Computed values

When CrZr$_3$S$_8$ (R-3m, rhombohedral) is calculated with r²SCAN+rVV10, the Cr 3d partial density of states at the Fermi level per eV per Cr atom is 1.15, the Zr 4d partial density of states at the Fermi level per eV per Zr atom is 0.070 and the S 3p partial density of states at the Fermi level per eV per S atom is 0.63. We ran r2SCAN on Hf$_2$ZrNiPd$_3$As$_4$ (Pm, monoclinic) and found that its Hf 5d partial density of states at the Fermi level per eV per Hf atom is 0.17, its Zr 4d partial density of states at the Fermi level per eV per Zr atom is 0.24, its Ni 3d partial density of states at the Fermi level per eV per Ni atom is 0.16, its Pd 4d partial density of states at the Fermi level per eV per Pd atom is 0.059, its As 4s partial density of states at the Fermi level per eV per As atom is 0.004 and its As 4p partial density of states at the Fermi level per eV per As atom is 0.059. When Ir4Al8B (I41/acd) is calculated with r2SCAN, the Ir 5d partial density of states at the Fermi level per eV per Ir atom is 0.28, the Al 3p partial density of states at the Fermi level per eV per Al atom is 0.28 and the B 2p partial density of states at the Fermi level per eV per B atom is 0.21. When ScTiZn$_6$ (P-6m2, hexagonal) is calculated with r2SCAN, the Sc 3d partial density of states at the Fermi level per eV per Sc atom is 0.81, the Ti 3d partial density of states at the Fermi level per eV per Ti atom is 1.21 and the Zn 3d partial density of states at the Fermi level per eV per Zn atom is 0.011. We ran r2SCAN on ScRuGa (P-62m) and found that its Sc 3d partial density of states at the Fermi level per eV per Sc atom is 0.56, its Ru 4d partial density of states at the Fermi level per eV per Ru atom is 0.63, its Ga 4s partial density of states at the Fermi level per eV per Ga atom is 0.050 and its Ga 4p partial density of states at the Fermi level per eV per Ga atom is 0.58. We ran r2SCAN on Sc$_3$P$_2$Te (P6$_3$/mmc, hexagonal) and found that its Sc 3d partial density of states at the Fermi level per eV per Sc atom is 0.47, its P 3p partial density of states at the Fermi level per eV per P atom is 0.030, its Te 5s partial density of states at the Fermi level per eV per Te atom is 0.003 and its Te 5p partial density of states at the Fermi level per eV per Te atom is 0.034. When Sr2Au4Ge3Bi (P-4m2) is calculated with r2SCAN, the Sr 4d partial density of states at the Fermi level per eV per Sr atom is 0.31, the Au 5d partial density of states at the Fermi level per eV per Au atom is 0.13, the Ge 4s partial density of states at the Fermi level per eV per Ge atom is 0.073, the Ge 4p partial density of states at the Fermi level per eV per Ge atom is 0.54, the Bi 6s partial density of states at the Fermi level per eV per Bi atom is 0.054 and the Bi 6p partial density of states at the Fermi level per eV per Bi atom is 0.47. We ran r2SCAN on NiRhCu$_4$ (P4/mmm, tetragonal) and found that its Ni 3d partial density of states at the Fermi level per eV per Ni atom is 0.93, its Rh 4d partial density of states at the Fermi level per eV per Rh atom is 1.47 and its Cu 3d partial density of states at the Fermi level per eV per Cu atom is 0.16. When Sc4Nb2C3Bi3 (C2/c) is calculated with r2SCAN, the Sc 3d partial density of states at the Fermi level per eV per Sc atom is 0.46, the Nb 4d partial density of states at the Fermi level per eV per Nb atom is 0.81, the C 2p partial density of states at the Fermi level per eV per C atom is 0.092, the Bi 6s partial density of states at the Fermi level per eV per Bi atom is 0.027 and the Bi 6p partial density of states at the Fermi level per eV per Bi atom is 0.43. We ran r2SCAN on RuAl$_{12}$ (Im-3, cubic) and found that its Ru 4d partial density of states at the Fermi level per eV per Ru atom is 0.35 and its Al 3p partial density of states at the Fermi level per eV per Al atom is 0.16. We ran r2SCAN on Y$_3$PdCd$_3$Ge$_2$ (P-62m, hexagonal) and found that its Y 4d partial density of states at the Fermi level per eV per Y atom is 0.49, its Pd 4d partial density of states at the Fermi level per eV per Pd atom is 0.063, its Cd 4d partial density of states at the Fermi level per eV per Cd atom is 0.010, its Ge 4s partial density of states at the Fermi level per eV per Ge atom is 0.004 and its Ge 4p partial density of states at the Fermi level per eV per Ge atom is 0.15. We ran r2SCAN on Ta$_4$Nb$_2$W$_5$ (P-1, triclinic) and found that its Ta 5d partial density of states at the Fermi level per eV per Ta atom is 0.85, its Nb 4d partial density of states at the Fermi level per eV per Nb atom is 0.75 and its W 5d partial density of states at the Fermi level per eV per W atom is 0.55.